rev-vdW-DF2 predicts that solid Zr(C11H23N2)(C5Me5)(Me)2 (C11H23N2 has SMILES CCN=C([N-]C(C)(C)C)C(C)(C)C) (molecular crystal, space group P21/c, 4 formula units per primitive cell, an ordered model of a disordered crystal) has a mean bond length ⟨d(Zr–N)⟩ of 2.281 Å, a mean bond length ⟨d(Zr–C)⟩ of 2.488 Å, a minimum intermolecular C–H distance of 2.70 Å, a closest intermolecular H···H contact of 2.14 Å and a closest intermolecular C···C contact of 3.57 Å.